Calculated properties

NiCl2 adsorbed on Ni-terminated δ-Ni2Si(100) (axes b < a < c) precovered with 5.7 Cl per nm², 1.05 nm² cell / rev-vdW-DF2 (remark: an adsorbed state may be short-lived; it may split as it lands) / d_min(Ni–Si), adsorbate Ni to surface Si 2.30 Å / shortest Ni_ads–Ni_surf distance 2.51 Å / d_min(Cl–Ni), adsorbate Cl to surface Ni 2.30 Å / d_min(Cl–Si), adsorbate Cl to surface Si 2.53 Å / internal Ni-Cl bond length of the adsorbate 2.34 Å
amorphous Ga-Zn-O with Ga:Zn = 1:5, Zn atom (bonded to 4 O; 3.60 Å from the defect) at an O vacancy (charge 0; the missing O was bonded to 4 Zn; nearest metals Zn at 1.3 Å, Zn at 1.7 Å, Zn at 1.8 Å, Zn at 2.9 Å and Zn at 3.5 Å) / DFT-r2SCAN (remark: not checked against measurements; a learned potential made the glass; with the core hole its sign may differ) / Zn 1s BE shift (initial state only) vs. mean Zn BE of the defect-free film 0.08 eV / initial-state chemical shift of the Zn 1s XPS binding energy from the same atom's defect-free value 0.02 eV
monoclinic ZrO2 (space group P21/c), Sr on Zr's site, net spin 1 μB at charge -1 and 0 μB at charge -2 / DFT-HSE06 (remark: one charge is never the lowest (negative U)) / (-/2-) double acceptor level above the valence band 1.08 eV / (-/2-) double acceptor level below the conduction band 4.21 eV
beta-silicon nitride, phosphorus at the silicon position paired with phosphorus at the silicon position, net spin 1 μB at charge +1 and 0 μB at charge 0, in a metastable form at charge 0 / DFT-HSE06 (remark: one charge is never the lowest (negative U); such values missed their lab check) / lattice relaxation energy in charge state +1, starting from the relaxed structure of charge state 0 1.47 eV / Huang–Rhys factor for lattice relaxation after the charge-state change 0 → +1, evaluated in charge state +1 32 / accepting-mode phonon energy ħΩ for charge state +1, along the +1/0 configuration coordinate 41 meV / lattice relaxation energy in charge state 0, starting from the relaxed structure of charge state +1 1.44 eV / Huang–Rhys factor for lattice relaxation after the charge-state change +1 → 0, evaluated in charge state 0 32 / accepting-mode phonon energy ħΩ for charge state 0, along the +1/0 configuration coordinate 40 meV
c-boron nitride, hydrogen in an interstitial position paired with beryllium at the boron position, charge -1, spin 1/2, about C3v symmetry, nucleus: N with 3 B at 1.51 to 1.54 Å and 1 Be at 1.68 Å, 1.84 Å from the atom with the most spin, mean of 3 alike / DD-PBE0 on HSE06 geometries (remark: this charge is never the stable one) / isotropic ¹⁴N hfcc 27.3 MHz / ¹⁴N anisotropic hyperfine constant b (A∥ = a + 2b) 3.41 MHz / ¹⁴N quadrupole coupling constant e²qQ/h -1.89 MHz / integrated spin magnetization in the atom's Voronoi volume 0.060 electrons
Si2N2O (amorphous, surface groups per nm²: 1.7 NH2, 3.4 OH, 3.4 NH), etch step (*N)(*O)2Si(NH2) + HCl(g) → (*N)(*O)2SiCl + NH3(g) (HCl replacing NH2), at the Si that starts bonded to O at 1.63, O at 1.64, N at 1.71 and N at 1.72 Å, whose 1.71 Å bond breaks, 1.18 nm² cell / r²SCAN+rVV10 (remark: this method missed its lab check on barriers; a higher saddle may lie on the way; a proton is already shared or passed in the adsorbed state; its edge-sharing tetrahedra may be unusually reactive; one patch of a glass that a learned potential made; one site of one small amorphous model; the saddle covers only a later part of the step; the surface is metastable, as it has a lower form) / E(TS) − E(adsorbed reactants) 0.68 eV
A-type lanthanum oxide, nitrogen at the oxygen position paired with germanium at the lanthanum position, charge +2, on the O site with 4 La at 2.37 to 2.45 Å, atom: O with 1 N at 1.52 Å and 5 La at 2.65 to 2.90 Å, 1.5 Å from the defect / r²SCAN ΔSCF (remark: such values missed their lab check) / O 1s XPS chemical shift vs. the equivalent site in the defect-free crystal 2.51 eV / ΔEB(O 1s) relative to the perfect-crystal O site average 2.25 eV / O 1s initial-state CLS vs. the equivalent site in defect-free bulk 2.19 eV / final-state relaxation contribution to the O 1s BE shift from the perfect-lattice value at the same site 0.32 eV
a-SiO2 with 4.1 surface OH sites per nm², band of the O-C stretch of CH3 bonded to O (one mode per cell) at the reacting site after the step O-H* + SiMe3(OMe) → O-SiMe2(OMe)* + CH4, 1.5 nm² cell / DFT-PBEsol (remark: not checked against measurements; one small patch, and a learned potential made the glass; the product may have lower forms; rough, from few k-points) / infrared band strength per cell, summed over the two in-plane axes 300 km/mol